Simulation summary

Formula; Case; Method; Remark; Transition level below conduction band (+1/-1) [eV]
amorphous InGaZnO₄ (quenching rate = 270 K/ps) with one O atom replaced by F; O site, first shell in the undefected cell: 2 Ga at 1.90, 2.04 Å + 2 In at 2.12, 2.30 Å; DD-PBE0; "a learned potential made the glass; not checked against measurements; one site in one model"; -0.53